InF (Pbcm) by HSE => theoretical minimum direct band gap 1.65 eV
manganese tungsten nitride MnWN2 (R3m, #160) by r²SCAN => largest site-resolved magnetic moment 3.90 Bohr magnetons, magnetisation μ0M 0.00 T, energy gain of the FM state over the most stable alternative spin configuration -214 meV per magnetic atom
technetium fluoride TcF7 (Aea2, #41) by r2SCAN+rVV10 => atomic volume 13.1 Å³/atom
zirconium molybdenum silicide ZrMoSi (P-62m, #189) by r²SCAN => largest site-resolved magnetic moment 0.44 Bohr magnetons, magnetisation μ0M 0.15 T, magnitude of the spin polarization at the Fermi level 37 %, energy gain of the FM state over the most stable alternative spin configuration 9 meV per magnetic atom